First-principles data

compound & case & theory & remark & log10 k$_{f}$(200 °C) in s⁻¹ & log10 k$_{f}$(300 °C) in s⁻¹ & log10 k$_{f}$(400 °C) in s⁻¹ \\
\hline
reaction Ru(PhEt)(chd)* → Ru(cyclo[C(CHCH3)CHCHCHCHCH])(chd)* + H* on Ru(0001) precovered with 3.8 NH per nm² & 1.59 nm² cell, PhEt: ethylbenzene, chd: 1,3-cyclohexadiene & harmonic transition-state theory on r2SCAN+rVV10//rev-vdW-DF2 & the same calculation in rev-vdW-DF2 missed its lab check on clean surfaces' barriers; may be too fast, as any rise to the separated fragments isn't counted & 9.4 & 10.0 & 10.5 \\